Calculated properties

Crystal	Method	Shortest distance across [Å]	Interface dipole [eV]
fcc Au(111)/trigonal SrZn2As2(10-11) junction	r2SCAN+rVV10	2.56	1.70
trigonal Sc2C(0001)/cubic CaO(100) junction	r2SCAN+rVV10	2.30	3.49
fcc Ag(110)/orthorhombic SiSe2(010) junction, coincidence cell 4	r2SCAN+rVV10	2.71	0.331
body-centered tetragonal In(101)/tetragonal PbTiO3(100) junction	r2SCAN+rVV10	2.44	0.336